DFT results

Formula	Case	Functional	Remark	Energy difference ΔE relative to the polar phase [meV per 4-atom cell]
1L-GeS in the SnS-type phase	at +2% strain along the armchair axis with the other axis held, in a form with the polar displacement turned along the zigzag axis, on the polar form's lattice	DFT (LDA)	not checked against measurements	116.56